rhombohedral Ag3Ga2 (R-3) by MS-PBEl → calculated band gap 0.0 eV
trigonal Ga8Al4As2BiSb9 (P3m1), dopant pair: middle by PET-OMat-S (machine-learned potential) → interaction energy of the pair (negative for attraction) -0.103 eV
tetragonal CaYSe2F(100) (P4/nmm), 4.0 Å thick layer by PBEsol → calculated band gap 1.6 eV
rutile (TiO2), (001) surface, 7.4 Å thick layer by r2SCAN → mean distance to the nearest neighbour 1.872 Å, distance between the film's outermost nuclei 5.934 Å, shortest distance between two atoms 1.810 Å
tetragonal Ba2VO4 (I4/mmm) by SevenNet-l3i5 (machine-learned potential) → lowest optical phonon at the zone centre (negative if imaginary) 83.51 cm⁻¹
hexagonal RuB (P63/mmc) by WC (remark: doubtful: it includes the strain energy of another functional's geometry) → energy of formation -0.3 eV per atom
monoclinic SnSSe (C2/c) by LDA (remark: doubtful) → mean electron mass 0.38 electron masses
tetragonal Ti2Nb2CN3 (P4mm), neutral C antisite on the N site (site 3 of 3), 32 atoms per supercell, pure elements as reference by SCAN+rVV10 (remark: doubtful: it includes the strain energy of another functional's geometry) → defect formation energy 1.0 eV
monoclinic Cd5S3Te2 (Cm), P on the S site (site 2 of 3), 1/9 substitution by HISS (remark: doubtful) → calculated widest gap near the Fermi level 1.500 eV, largest spin moment on one atom 0.086 μB [measured: CdS0.6Te0.4 (alloy): optical gap 1.54 eV (film, direct allowed transition, Tauc plot)]
trigonal Nb3WMn8 (P3m1), neutral Mn vacancy (site 3 of 4), 36-site supercell by HSE06 → density of states within about 0.4 eV of the Fermi level 0.794 states/eV per atom
GaAlBAs3 (Cm), (010) surface, 5.6 Å film by WC → calculated smallest direct gap 0.539 eV
monoclinic Sc3Sb2Te (C2/m) by r2SCAN → lattice constant a 7.202 Å, lattice constant b 12.49 Å, lattice constant c 4.162 Å, density 5.500 g/cm³, mean distance to the nearest neighbour 2.911 Å, β of the conventional cell 125.3 °
Mg3ZrCu4 (R-3m), Sc substituting for Zr, 1 in 4 by HSE06 → density of states within about 0.4 eV of the Fermi level 0.362 states/eV per atom
hexagonal Sr3RhIn3Sn2(10-10) (P-62m), 6.7 Å thick layer by SevenNet-l3i5 (machine-learned potential) → surface energy 0.4 J/m²
orthorhombic VNi3(100) (Pmmn), 8.1 Å thick layer by r2SCAN → mean distance to the nearest neighbour 2.395 Å, distance between the film's outermost nuclei 6.085 Å, shortest distance between two atoms 2.360 Å
triclinic Pb7S5Se2 (P-1), Al on the Pb site (site 1 of 4), 1/14 substitution by r2SCAN → lattice constant a 4.240 Å, lattice constant b 9.518 Å, lattice constant c 10.46 Å, mean distance from the doped site to its 6 nearest neighbours 2.760 Å, change in volume per atom -0.688 %